Al1 Ta1 Y1 (space group P4/nmm, no. 129), neutral V_Al, supercell size: 24 atoms by r2SCAN+SOC -> DOS within ~0.4 eV of EF 0.870 states/eV per atom
Hf1 P2 Sb2 Zr3 (space group P3m1, no. 156) by r2SCAN+SOC -> DOS within ~0.4 eV of EF 0.283 states/eV per atom
Ag1 Ba2 Ga4 Ge3 (space group C222, no. 21), Li_Ga (site 1 of 3), substituted fraction x = 1/12 by HSE06 -> DOS within ~0.4 eV of EF 0.260 states/eV per atom
Heusler Co₂MnGa, Mg_Co, substituted fraction x = 1/16 by r2SCAN+rVV10 -> DOS within ~0.4 eV of EF 0.664 states/eV per atom, spin polarization ratio near the Fermi energy 4.27 %, total spin magnetic moment of the cell 37.47 μB, maximum site-projected spin moment 3.152 μB
Ge2 Si5 Sn1 (space group P3m1, no. 156), neutral Geᵢ, supercell size: 48 atoms by PBEsol -> DOS within ~0.4 eV of EF 0.232 states/eV per atom
Ga5 Sn1 Ti4 (space group P4/m, no. 83), Hg_Ga (next to 5 Ga, 1 Sn and 6 Ti), substituted fraction x = 1/15 by HSE12 -> DOS within ~0.4 eV of EF 0.332 states/eV per atom
Pd (space group Fm-3m), Re substituting for Pd, 1 in 27 by HSE06 -> DOS within ~0.4 eV of EF 1.080 states/eV per atom
Ag1 Ir2 Mg6 (space group P-3m1, no. 164), Cd_Mg (next to 4 Ir and 10 Mg), substituted fraction x = 1/24 by PBEsol -> DOS within ~0.4 eV of EF 0.387 states/eV per atom
Pt2FeNi2Si2 (space group C2/m) by HSE06 -> DOS within ~0.4 eV of EF 0.319 states/eV per atom, spin polarization ratio near the Fermi energy -12.70 %, maximum site-projected spin moment 3.206 μB, ΔE_mix vs. C2/m Pt₂Ni₃Si₂ and C2/m Pt₂Fe₃Si₂ 13.06 meV/atom
Ag5 Cu6 Ni1 Sn4 (space group Pm, no. 6), neutral V_Sn (next to 8 Ag and 4 Cu), supercell size: 32 atoms by r2SCAN -> DOS within ~0.4 eV of EF 0.327 states/eV per atom
Mg2 Rh3 W1 (space group P4/mmm, no. 123), neutral Oᵢ, supercell size: 24 atoms by HISS -> DOS within ~0.4 eV of EF 0.392 states/eV per atom
Au1 P1 Sr1 (space group Immm, no. 71), S_P, substituted fraction x = 1/8 by r2SCAN+SOC -> DOS within ~0.4 eV of EF 0.129 states/eV per atom
Ca2Ag6Zn (space group P-3m1) by r2SCAN+rVV10 -> DOS within ~0.4 eV of EF 0.342 states/eV per atom
Ba2Cu4SnGe3 (space group P-4m2) by HSE06 -> DOS within ~0.4 eV of EF 0.420 states/eV per atom
palladium silicide (Pd₂Si) (space group P31m, no. 157), Li_Pd (4-fold site), substituted fraction x = 1/18 by LDA -> DOS within ~0.4 eV of EF 0.195 states/eV per atom
C1 Sc3 Si1 (space group Pm-3m, no. 221), Pb_Si, substituted fraction x = 1/8 by HSE06 -> DOS within ~0.4 eV of EF 0.353 states/eV per atom